* Rh₂PdZn₃ (space group P4/mmm): r²SCAN lattice constant a 3.002 Å, lattice constant c 8.976 Å
* Fe₂Pt₂PdNi (space group Cm): PBEsol lattice constant a 8.227 Å, lattice constant b 3.798 Å, lattice constant c 5.271 Å, density 14.00 g/cm³, mean distance to the nearest neighbour 2.610 Å, β of the conventional cell 106.2 °
* CrB-type ScSi (space group Cmcm), substitutional beryllium impurity at the silicon site (BeSi), 1 in 14: r²SCAN lattice constant a 3.986 Å, lattice constant b 9.880 Å, lattice constant c 3.662 Å, mean distance from the doped site to its 2 nearest neighbours 2.257 Å, change in volume per atom -0.303 %
* tetragonal SrTiO₃ (space group I4/mcm), substitutional copper impurity at the titanium site (CuTi), 1 in 8: r²SCAN lattice constant a 5.516 Å, lattice constant c 7.786 Å, mean distance from the doped site to its 6 nearest neighbours 1.945 Å, change in volume per atom -0.612 %
* Ag₂FeGeSe₄ (space group Pm), substitutional aluminum impurity at the germanium site (AlGe), 1 in 4: r²SCAN lattice constant a 6.814 Å, lattice constant b 7.940 Å, lattice constant c 7.302 Å, mean distance from the doped site to its 4 nearest neighbours 2.397 Å, change in volume per atom -0.236 %
* Sc3AlN4 (space group P2/m), Si substituting for Al, 1 in 4: r²SCAN lattice constant a 5.404 Å, lattice constant b 3.112 Å, lattice constant c 10.35 Å, mean distance from the doped site to its 6 nearest neighbours 2.098 Å, change in volume per atom 0.357 %
* BaTiO3 (space group C2221): r²SCAN lattice constant a 5.762 Å, lattice constant b 9.915 Å, lattice constant c 13.99 Å
* ordered GaTe₀.₅S₀.₅ (space group C2/m): HSE06+D3 lattice constant a 17.01 Å, lattice constant b 3.850 Å, lattice constant c 6.609 Å, density 4.599 g/cm³, mean distance to the nearest neighbour 2.422 Å, β of the conventional cell 93.56 °
* Mg₂Ag₃In (space group Cmmm): r²SCAN lattice constant a 4.748 Å, lattice constant b 14.24 Å, lattice constant c 6.578 Å
* FeBiO₄ (space group I4₁md): r²SCAN lattice constant a 6.882 Å, lattice constant c 6.240 Å
* Hf₂PdNi₉ (space group P4/mmm): r²SCAN lattice constant a 3.668 Å, lattice constant c 10.99 Å
* Sr₃Sn₂O₇ (space group Cmcm), substitutional gold impurity at the tin site (AuSn), 1 in 4: r²SCAN lattice constant a 20.35 Å, lattice constant b 5.855 Å, lattice constant c 5.738 Å, mean distance from the doped site to its 6 nearest neighbours 2.075 Å, change in volume per atom 0.346 %